Computed values

gas-phase dissociation Mo(O)EtCl⁺ → Mo(O)Et⁺ (rearranged) + Cl by ωB97M-V//ωB97X-D3(BJ) (remark: not checked against measurements; a ground state's spin is unsure) → dissociation energy at 0 K 4.13 eV
Zr3Cu4Si2 in P-62m, r2SCAN-relaxed structure by DFT (r2SCAN) → mean Fermi velocity 2.87 ×10⁵ m/s
(111) surface of iridium with 25% of its fcc hollows occupied by oxygen in a 2×2 superstructure, intact adsorbed WF6, surface coverage 0.98 nm⁻² by r²SCAN on r²SCAN+rVV10 geometries (remark: partly dissociated, with a bond stretched by over 18%; a bond of the surface opens) → work function with the adsorbate 7.09 eV
the reaction Ta(HCl)(NH2)Cl2* → Ta(NH2)Cl2* + HCl* on N-terminated ε-TaN(10-11) by optB88-vdW//rev-vdW-DF2 (remark: the same calculation in rev-vdW-DF2 missed its lab check; a reactant or product has no intact minimum) → activation barrier from the adsorbed reactant 0.24 eV
monoclinic ZrO2 in P21/c, C_i center, spin-1/2 center with charge -1 and roughly C1 symmetry by PBEsol on HSE06 geometries (remark: this charge is never the stable one) → net spin on all the C atoms 0.50 electrons, net spin on all the O atoms 0.33 electrons, net spin on all the Zr atoms 0.17 electrons
reaction Si2H6* → 2 SiH3* on Si-terminated CoSi2(111) precovered with 3.6 CO per nm², supercell area of 1.12 nm² by harmonic transition-state theory on RPBE//rev-vdW-DF2 → log10 of the backward rate constant in s⁻¹ (300 °C, per site at unit coverages) -4.0, log10 of the reaction probability per collision from the gas (300 °C, if the layer doesn't block it) -19.1
gaseous MoCp2(OMe)⁺, singlet, cation of: bis(cyclopentadienyl)(methoxo)molybdenum by ωB97X-D3(BJ) → zero-point energy 5.866 eV
a-In–Ga–Zn–O with cation ratio In:Ga:Zn = 4:1:1, O atom (bonded to 2 In and 1 Ga; 3.85 Å from the defect) at interstitial H (charge +1; as a hydroxyl; nearest metals In at 2.4 Å, In at 2.8 Å, In at 2.8 Å, In at 2.9 Å and Ga at 3.0 Å) by DFT (r2SCAN) (remark: not checked against measurements; a learned potential made the glass; without the cell's charged background, about 0.2 eV higher per unit of positive charge; with the core hole its sign may differ) → initial-state O 1s binding-energy shift (relative to its element's mean in the defect-free film) -0.14 eV, initial-state O 1s binding-energy shift (relative to the same atom without the defect) 0.19 eV